Computed values

formula	functional	remark	energy at the step's foot relative to the terrace [eV]
lone Al adatom at an A-type step edge on the Al(111) surface	RPBE	-	-0.645
single gold adatom at an A-type step, with its square microfacet, on Co(0001)	r2SCAN+rVV10	-	-0.574
single gold adatom at a close-packed step of Mo(110)	RPBE	-	-0.275
single rhodium adatom at an A-type step, with its square microfacet, on Cu(111)	GGA-PBEsol	the adatom is metastable, as it's lower once it enters or rearranges the surface	-1.168
lone Ru adatom at a B step of Ru(0001) whose edge carries W in every third site, the step having a triangular microfacet	RPBE	the added element's arrangement is assumed	-0.598
lone iridium adatom at an A step on Ir(111) whose edge has manganese in every second site	r2SCAN+rVV10	the adatom is metastable, as it's lower once it enters or rearranges the surface; the added element's arrangement is assumed	-1.508
one adsorbed Rh atom at a B-type step (triangular microfacet) of Rh(111) with an alternating Rh–Mn step edge	RPBE	the adatom is metastable, as it's lower once it enters or rearranges the surface; the added element's arrangement is assumed	-0.755